Calculations on Ba₃Ca₃As₄P₂ (#155) with r2SCAN+rVV10 yield a hole effective mass (harmonic mean over directions) of 0.699 mₑ.
With rVV10, we obtain for ZrBrCl (R3m) a hole effective mass (harmonic mean over directions) of 0.684 mₑ.
With rVV10, we obtain for a two-dimensional structure of orange mercury diiodide (#141) (number of layers: 2) a hole effective mass (harmonic mean over directions) of 0.784 mₑ.
Calculations on In₂Al₃GaAs₄Sb₂ (#1) with DFT-HSE06 yield a hole effective mass (harmonic mean over directions) of 0.173 mₑ and an alloy formation enthalpy from the Cm parent compounds InAl₂As₂Sb and InGa₂As₂Sb of -2.071 meV atom⁻¹.
Calculations on Rb2TeCl2Br4 (I4/m) with DFT (LDA) yield a hole effective mass (harmonic mean over directions) of 1.409 mₑ.
With AM05, we obtain for LuHOSe (#11) (remark: doubtful) a hole effective mass (harmonic mean over directions) of 0.716 mₑ.
Calculations on AgCd2AlTe4 (I-42m) with mTASK yield a hole effective mass (harmonic mean over directions) of 0.469 mₑ.
With r2SCAN+rVV10, we obtain for Li₃TaNb₂Co₃Al₃ (#44) (remark: doubtful) a hole effective mass (harmonic mean over directions) of 0.400 mₑ.